Simulation summary

At the PBEsol on r2SCAN geometries level, one impact of a neutral 25 eV Ar atom on fluorine-terminated silicon (100) in the 2×1 reconstruction (one F at each end of every dimer) (incident along the normal, aimed at a point 0.1 Å from the middle of the widest gap between the top atoms, on a line that passes 1.89 Å from Si 1.2 Å below the top and 0.15 Å from Si 2.5 Å below the top, slab at 0 K, at the moment of the greatest force on the projectile) (remark: not checked against measurements; one trajectory, not a mean) shows an E$_{pot}$ relative to the resting slab plus the isolated projectile of 13.04 eV.

At the r2SCAN meta-GGA level, one impact of a neutral 8 eV He atom on bare W(100) (incident along the normal, on a line that passes 0.46 Å from W at the top and 1.80 Å from W 1.5 Å below the top, slab at 0 K, at the moment of the greatest force on the projectile) (remark: not checked against measurements; one trajectory, not a mean) shows an E$_{pot}$ relative to the resting slab plus the isolated projectile of 7.15 eV.

According to r2SCAN meta-GGA, one impact of a neutral 25 eV H atom on clean monoclinic HfO$_2$(-111) surface (incident along the normal, aimed at a point 0.1 Å from the highest Hf atom, on a line that passes 1.69 Å from O at the top and 0.10 Å from Hf 0.9 Å below the top, slab at 0 K, at the moment of the greatest force on the projectile) (remark: not checked against measurements; one trajectory, not a mean) has an E$_{pot}$ relative to the resting slab plus the isolated projectile of 24.39 eV.

According to r2SCAN meta-GGA, one impact of a neutral 14.3 eV Xe atom on pristine Pt(111) (snapshot at maximum force on the projectile, 45° off normal, 0 K slab, initial line of flight 1.31 and 1.61 Å from two outermost-layer Pt atoms) (remark: not checked against measurements; one trajectory, not a mean) has an E$_{pot}$ relative to the resting slab plus the isolated projectile of 5.57 eV.

At the PBEsol on r2SCAN geometries level, one impact of a neutral 30 eV Ar atom on graphite(0001) (incident along the normal, on a line that passes 0.08 Å from C at the top and 1.36 Å from C at the top, slab at 0 K, at the moment of the greatest force on the projectile) (remark: not checked against measurements; one trajectory, not a mean) shows an E$_{pot}$ relative to the resting slab plus the isolated projectile of 14.45 eV.